Ti2RuS4 in C2/m, 99Ru Mössbauer spectrum by DFT-r2SCAN => isomer shift against Ru metal (Ru) -0.66 mm/s, quadrupole coupling (Ru) 0.33 mm/s, field gradient Vzz (Ru) 4.31 ×10²¹ V/m², field gradient's asymmetry (Ru) 0.39
Sr₃CoRuO₆ in C2/c, 99Ru Mössbauer parameters by DFT-r2SCAN => isomer shift against Ru metal (Ru) -0.22 mm/s, quadrupole coupling (Ru) 0.83 mm/s, field gradient Vzz (Ru) 10.8 ×10²¹ V/m², field gradient's asymmetry (Ru) 0.54
NdRuSi₂ in P2₁/m, 99Ru Mössbauer parameters by DFT-r2SCAN => isomer shift against Ru metal (Ru) -0.26 mm/s, quadrupole coupling (Ru) -0.25 mm/s, field gradient Vzz (Ru) -3.19 ×10²¹ V/m², field gradient's asymmetry (Ru) 0.24
W₃Ru in Pm-3n, 99Ru Mössbauer parameters by DFT-r2SCAN => isomer shift against Ru metal (Ru) 0.10 mm/s, quadrupole coupling (Ru) 0.00 mm/s
Hf₃Ru₂Zn in P4/mmm, 99Ru Mössbauer parameters by DFT-r2SCAN => isomer shift against Ru metal (Ru) -0.04 mm/s, quadrupole coupling (Ru) -0.07 mm/s, field gradient Vzz (Ru) -0.85 ×10²¹ V/m², field gradient's asymmetry (Ru) 0.00
RuSn₆Bi₂ in P-62m, 99Ru Mössbauer parameters by r2SCAN+rVV10 => isomer shift against Ru metal (Ru) -0.59 mm/s, quadrupole coupling (Ru) -0.05 mm/s, field gradient Vzz (Ru) -0.59 ×10²¹ V/m², field gradient's asymmetry (Ru) 0.00
LuRu₃B₂ in P6/mmm, 99Ru Mössbauer parameters by DFT-r2SCAN => isomer shift against Ru metal (Ru) -0.16 mm/s, quadrupole coupling (Ru) -0.53 mm/s, field gradient Vzz (Ru) -6.84 ×10²¹ V/m², field gradient's asymmetry (Ru) 0.73
Pr2Ru2O7 in Fd-3m, 99Ru Mössbauer spectrum by DFT-r2SCAN => isomer shift against Ru metal (Ru) -0.32 mm/s, quadrupole coupling (Ru) -1.38 mm/s, field gradient Vzz (Ru) -17.8 ×10²¹ V/m², field gradient's asymmetry (Ru) 0.04
Ta₃V₂Ru in P4/mmm, 99Ru Mössbauer parameters by DFT-r2SCAN => isomer shift against Ru metal (Ru) 0.01 mm/s, quadrupole coupling (Ru) -0.41 mm/s, field gradient Vzz (Ru) -5.28 ×10²¹ V/m², field gradient's asymmetry (Ru) 0.00
Y₅RuSb₂ in Pnma, 99Ru Mössbauer parameters by r2SCAN+rVV10 => isomer shift against Ru metal (Ru) 0.33 mm/s, quadrupole coupling (Ru) 0.54 mm/s, field gradient Vzz (Ru) 6.95 ×10²¹ V/m², field gradient's asymmetry (Ru) 0.34
Y2Ni15Ru2 in R-3m, 99Ru Mössbauer spectrum by DFT-r2SCAN => isomer shift against Ru metal (Ru) -0.06 mm/s, quadrupole coupling (Ru) 0.55 mm/s, field gradient Vzz (Ru) 7.15 ×10²¹ V/m², field gradient's asymmetry (Ru) 0.00
Ti2RuPt5 in Pbam, 99Ru Mössbauer spectrum by DFT-r2SCAN => isomer shift against Ru metal (Ru) -0.24 mm/s, quadrupole coupling (Ru) -0.26 mm/s, field gradient Vzz (Ru) -3.35 ×10²¹ V/m², field gradient's asymmetry (Ru) 0.10
FeRu₂Rh₉ in P4/mmm, 99Ru Mössbauer parameters by DFT-r2SCAN => isomer shift against Ru metal (Ru) -0.08 mm/s, quadrupole coupling (Ru) -0.06 mm/s, field gradient Vzz (Ru) -0.82 ×10²¹ V/m², field gradient's asymmetry (Ru) 0.22
Y₄RuIr in P2₁/c, 99Ru Mössbauer parameters by DFT-r2SCAN => isomer shift against Ru metal (Ru) 0.31 mm/s, quadrupole coupling (Ru) -0.59 mm/s, field gradient Vzz (Ru) -7.55 ×10²¹ V/m², field gradient's asymmetry (Ru) 0.10
Ti₂RuZn in P4/mmm, 99Ru Mössbauer parameters by DFT-r2SCAN => isomer shift against Ru metal (Ru) 0.16 mm/s, quadrupole coupling (Ru) 0.00 mm/s, field gradient Vzz (Ru) 0.013 ×10²¹ V/m², field gradient's asymmetry (Ru) 0.00
LaRuGeN in P4/nmm, 99Ru Mössbauer parameters by DFT-r2SCAN => isomer shift against Ru metal (Ru) -0.36 mm/s, quadrupole coupling (Ru) 0.63 mm/s, field gradient Vzz (Ru) 8.09 ×10²¹ V/m², field gradient's asymmetry (Ru) 0.00
Ta4NbRu in P4/mmm, 99Ru Mössbauer spectrum by DFT-r2SCAN => isomer shift against Ru metal (Ru) -0.04 mm/s, quadrupole coupling (Ru) -0.60 mm/s, field gradient Vzz (Ru) -7.72 ×10²¹ V/m², field gradient's asymmetry (Ru) 0.00
Y₃Mg₂Ru in Cmmm, 99Ru Mössbauer parameters by DFT-r2SCAN => isomer shift against Ru metal (Ru) 0.00 mm/s, quadrupole coupling (Ru) -0.13 mm/s, field gradient Vzz (Ru) -1.70 ×10²¹ V/m², field gradient's asymmetry (Ru) 0.80
TiTaMnRu in P4mm, 99Ru Mössbauer parameters by DFT-r2SCAN => isomer shift against Ru metal (Ru) 0.05 mm/s, quadrupole coupling (Ru) -0.04 mm/s, field gradient Vzz (Ru) -0.56 ×10²¹ V/m², field gradient's asymmetry (Ru) 0.00
CeRuH₅ in Immm, 99Ru Mössbauer parameters by DFT-r2SCAN => isomer shift against Ru metal (Ru) -0.20 mm/s, quadrupole coupling (Ru) 1.79 mm/s, field gradient Vzz (Ru) 23.1 ×10²¹ V/m², field gradient's asymmetry (Ru) 0.16
La3Ru2Ga7 in Cmmm, 99Ru Mössbauer spectrum by DFT-r2SCAN => isomer shift against Ru metal (Ru) -0.31 mm/s, quadrupole coupling (Ru) 0.07 mm/s, field gradient Vzz (Ru) 0.85 ×10²¹ V/m², field gradient's asymmetry (Ru) 0.15
Y₄RuCu in C2/c, 99Ru Mössbauer parameters by DFT-r2SCAN => isomer shift against Ru metal (Ru) 0.20 mm/s, quadrupole coupling (Ru) 1.02 mm/s, field gradient Vzz (Ru) 13.2 ×10²¹ V/m², field gradient's asymmetry (Ru) 0.66
SrRuIrAs₂ in I-4m2, 99Ru Mössbauer parameters by DFT-r2SCAN => isomer shift against Ru metal (Ru) -0.59 mm/s, quadrupole coupling (Ru) 0.05 mm/s, field gradient Vzz (Ru) 0.67 ×10²¹ V/m², field gradient's asymmetry (Ru) 0.00
Ca2RuP4 in P21/c, 99Ru Mössbauer spectrum by DFT-r2SCAN => isomer shift against Ru metal (Ru) -0.37 mm/s, quadrupole coupling (Ru) 0.94 mm/s, field gradient Vzz (Ru) 12.2 ×10²¹ V/m², field gradient's asymmetry (Ru) 0.15